DFT results

Al2Ni3ZnHf2 (P3m1, trigonal) / MACE-MPA-0 (machine-learned potential) / shear modulus (Hill average) 76.71 GPa / Young's modulus (Hill average) 195.9 GPa / elastic constant C11 249.7 GPa / elastic constant C12 99.42 GPa / elastic constant C13 85.34 GPa / elastic constant C33 276.3 GPa
CuPd5Co2 (I4/mmm, tetragonal) / MACE-MPA-0 (machine-learned potential) / shear modulus (Hill average) 65.44 GPa / Young's modulus (Hill average) 172.0 GPa / elastic constant C11 255.5 GPa / elastic constant C12 73.63 GPa / elastic constant C13 133.7 GPa / elastic constant C33 194.8 GPa